crystal & symmetry & case & method & remark & result \\
\hline
Hf5ZrN6 & P-62m & (10-10) surface, 14.2 Å film & r2SCAN & - & work function Φ 4.15 eV \\
NbWS3Se & P3m1 & Br substituting for S (site 2 of 3), 1 in 12 & PBE+rVV10L & - & near-Fermi-level density of states (DOS, window half-width ≈ 0.4 eV) 0.309 states/eV per atom \\
Fe3Si & Fm-3m & (110) surface, 3.9 Å film & PBE & - & near-Fermi-level density of states (DOS, window half-width ≈ 0.2 eV) 1.083 states/eV per atom; near-E_F spin polarization -51.63 %; largest on-site spin moment 2.686 μB \\
SrLa2In & Fm-3m & - & PBE+D3(BJ)+SOC & doubtful: it includes the strain energy of another functional's geometry & E_form -0.13 eV atom⁻¹ \\
Al3V3N8 & Pm & - & PBEsol & - & cell length a 7.570 Å; b-axis lattice constant 3.156 Å; cell parameter along the c axis 7.896 Å \\
CoTe & #194 & iron incorporated on the cobalt sublattice, 6.25% Fe doping & PBEsol & doubtful: the average over energy may be far from the value at the Fermi level itself, and can even change the other way & near-Fermi-level density of states (DOS, window half-width ≈ 0.4 eV) 0.860 states/eV per atom \\
RuSn2 & I4/mcm & (101) surface, 4.2 Å film & PBEsol & - & near-Fermi-level density of states (DOS, window half-width ≈ 0.2 eV) 0.875 states/eV per atom \\
Ni3Fe (100) & #59 & film 4.0 angstroms in thickness & PBEsol & - & net spin moment 1.19 μB per atom \\
Mg2CdZnO4 (110) & #99 & film 6.6 angstroms in thickness & PBEsol & - & avg. NN distance r_NN 2.100 Å; separation of the film's two opposite outermost atomic planes 4.809 Å; minimum atomic pair distance r_min 2.035 Å \\
W4Re & #12 & - & PBE & - & E_form 0.05 eV atom⁻¹ \\
WMoS4 & #164 & antimony incorporated on the molybdenum sublattice, 1 out of 8 & PBE+D3(BJ) & - & cell length a 3.186 Å; cell parameter along the c axis 24.07 Å; average nearest-neighbor distance at the 6-coordinate dopant site 2.517 Å; relative variation of the volume per atom 1.637 % \\
ScAlN2 & P3m1 & (11-20) surface, 5.0 Å film & revPBE & - & electron affinity (EA) 2.06 eV \\